DFT results

Calculations on FeCu4Au5 (P4/mmm, #123) with r²SCAN + spin-orbit coupling yield an orbital contribution to the Fe magnetic moment with spins oriented along the c axis of 0.056 μB and an orbital moment per Fe atom (M ∥ a) of 0.005 μB.

With r2SCAN, we obtain for the 197Au nuclear gamma resonance (NGR) spectrum of Au2Ge2Bi (I4/mmm, #139) an Au quadrupole splitting of -1.48 mm/s, a V_zz at the Au nucleus of -14.0 ×10²¹ V/m² and a η of the EFG at Au of 0.00.

With r2SCAN, we obtain for a neutral Pd vacancy in LaYPd2Ga2 (P-3m1) (Pd-rich) (remark: ends as Ga on Pd's site beside a vacancy of Ga) an energy of formation of 1.91 eV.

Calculations on the 197Au nuclear gamma resonance (NGR) spectrum of La8NiAu2 (C2/m, #12) with r2SCAN yield an Au quadrupole splitting of 2.19 mm/s, a V_zz at the Au nucleus of 20.3 ×10²¹ V/m² and a η of the EFG at Au of 0.36.

With r2SCAN, we obtain for Ba4Zn3Ga2 (C2/m, #12) a computed bandgap energy of 0.00 eV.

Calculations on the 197Au nuclear gamma resonance (NGR) spectrum of Ta2Ni9Au (P4/mmm, #123) with r2SCAN yield an Au quadrupole splitting of -0.20 mm/s, a V_zz at the Au nucleus of -1.89 ×10²¹ V/m² and a η of the EFG at Au of 0.00.

With r²SCAN+rVV10, we obtain for ordered Y2Se0.25S0.75 (R-3m, #166) a η of the EFG at Se of 0.00.

With r2SCAN, we obtain for Zr2IrAl3 (R-3m, #166) a V_zz at the Zr nucleus of 0.45 ×10²¹ V/m², a highest pure quadrupole resonance frequency of zirconium of 0.578 MHz, a V_zz at the Ir nucleus of 13.8 ×10²¹ V/m² and a η of the EFG at Ir of 0.00.